Computed values

At the WC level, ordered Si0.5Sn0.5 (space group P63mc) (+1% biaxial strain parallel to (0001)) shows a strain energy per atom of 2.369 meV/atom and an average of the two in-plane principal stresses (tension taken as positive) of 1.321 GPa.
According to r²SCAN, Ta5Rh (space group Cmmm) (ε_[100] = +2%, uniaxial) has a strain energy per atom of 3.193 meV/atom and an axial stress under uniaxial loading (tensile positive) of 3.101 GPa.
According to PBEsol, In4BAs3Sb2 (space group Cm) (+2% biaxial strain parallel to (001)) has a strain energy per atom of 6.226 meV/atom and an average of the two in-plane principal stresses (tension taken as positive) of 1.848 GPa.
According to PET-MAD-S 1.6 (machine-learned potential), Ti8Al4CN3 (space group P-3m1) (-3% uniaxial strain along [1-100], other dimensions held) has a strain energy per atom of 11.44 meV/atom and an axial stress under uniaxial loading (tensile positive) of -9.134 GPa.
At the PBEsol level, ordered Ga0.5Al0.5P0.5Sb0.5 (space group P3m1) (+1.12% [0001]/[11-20] shear strain) shows a strain energy per atom of 0.263 meV/atom and a shearing stress (τ) of 0.302 GPa.
According to rigid-ion Morse (force field), ZrSnSi2O8 (space group I-4) (-1.5% biaxial strain in the (001) plane) has a strain energy per atom of 8.260 meV/atom and an average of the two in-plane principal stresses (tension taken as positive) of -9.033 GPa.
At the MACE-MPA-0+D3(BJ) (machine-learned potential) level, La4PdO7 (space group C2/m) (ε_[100] = -4.5%, uniaxial) shows a strain energy per atom of 14.96 meV/atom and an axial stress under uniaxial loading (tensile positive) of -6.875 GPa.
At the r²SCAN level, LaTaO4 (space group Cmc21) (+1.5% shear strain between [001] and [100]) shows a strain energy per atom of 1.009 meV/atom and a shearing stress (τ) of 1.562 GPa.
At the MACE-MPA-0 (machine-learned potential) level, chalcopyrite silver gallium ditelluride (+1% biaxial strain parallel to (001)) shows a strain energy per atom of 0.726 meV/atom and an average of the two in-plane principal stresses (tension taken as positive) of 0.366 GPa.
According to MACE-MPA-0 (machine-learned potential), ordered HgS0.25Se0.25Te0.5 (space group I-4) (+1.6% biaxial strain parallel to (100)) has a strain energy per atom of 1.833 meV/atom and an average of the two in-plane principal stresses (tension taken as positive) of 0.556 GPa.
At the PET-MAD-S 1.6 (machine-learned potential) level, CsSbTe2 (space group R3m) (+3.6% shear strain between [0001] and [11-20]) shows a strain energy per atom of 2.638 meV/atom and a shearing stress (τ) of 0.577 GPa.
At the GFN1-xTB (tight binding) level, 4H-Ge (space group P63/mmc) (+1% uniaxial strain along [0001]) shows a strain energy per atom of 0.798 meV/atom and an axial stress under uniaxial loading (tensile positive) of 1.040 GPa.
According to r²SCAN+D3(BJ)-ATM, C18H8N4O2 (space group C2/m) (+2% [100] uniaxial strain, lateral dimensions fixed) has a strain energy per atom of 0.307 meV/atom and an axial stress under uniaxial loading (tensile positive) of 0.487 GPa.
At the PET-MAD-S 1.6 (machine-learned potential) level, Ba3SrNb2O9 (space group P-3m1) (+6.75% [0001]/[11-20] shear strain) shows a strain energy per atom of 12.88 meV/atom and a shearing stress (τ) of 3.936 GPa.
According to r²SCAN+SOC, Pt7Al (space group Fm-3m) (+3% [111] uniaxial strain, lateral dimensions fixed) has a strain energy per atom of 14.76 meV/atom and an axial stress under uniaxial loading (tensile positive) of 9.874 GPa.
According to r²SCAN+rVV10, rock-salt CaO (space group Fm-3m) (+2.4% uniaxial strain along [110]) has a strain energy per atom of 4.546 meV/atom and an axial stress under uniaxial loading (tensile positive) of 4.581 GPa.
According to r²SCAN, TiRh7 (space group Fm-3m) (+2% biaxial strain parallel to (110)) (remark: doubtful) has a strain energy per atom of 18.57 meV/atom.
According to PET-OMat-S+D3(BJ) (machine-learned potential), Mo3S4Te2 (space group P3m1) ((0001) biaxial strain, ε∥ = -3%, ε⊥ = 0) has a strain energy per atom of 26.63 meV/atom and an average of the two in-plane principal stresses (tension taken as positive) of -6.822 GPa.
At the MACE-MPA-0 (machine-learned potential) level, MnCo2InN (space group P4/mmm) (+1.6% uniaxial strain along [001]) shows a strain energy per atom of 2.313 meV/atom and an axial stress under uniaxial loading (tensile positive) of 4.005 GPa.
According to N12, CdGa4Sb4Se (space group R3m) (+0.8% biaxial strain parallel to (0001)) has a strain energy per atom of 0.987 meV/atom and an average of the two in-plane principal stresses (tension taken as positive) of 0.844 GPa.
At the SevenNet-l3i5 (machine-learned potential) level, Co4PtAl5 (space group P4/mmm) (-0.8% biaxial strain parallel to (001)) shows a strain energy per atom of 0.848 meV/atom and an average of the two in-plane principal stresses (tension taken as positive) of -1.373 GPa.
According to r²SCAN+D3(BJ), C6H3I2NSe3 (space group P-1) (+3% [010] uniaxial strain, lateral dimensions fixed) has a strain energy per atom of 0.730 meV/atom and an axial stress under uniaxial loading (tensile positive) of 0.402 GPa.
At the r²SCAN level, MnCoGe (space group P63/mmc) (-2.25% uniaxial strain along [11-20], other dimensions held) (remark: doubtful) shows a strain energy per atom of 6.180 meV/atom and an axial stress under uniaxial loading (tensile positive) of -6.966 GPa.
According to PBEsol, ordered Al0.25In0.5Ga0.25P0.75Sb0.25 (space group Pm) (+0.8% biaxial strain parallel to (001)) has a strain energy per atom of 1.338 meV/atom and an average of the two in-plane principal stresses (tension taken as positive) of 1.110 GPa.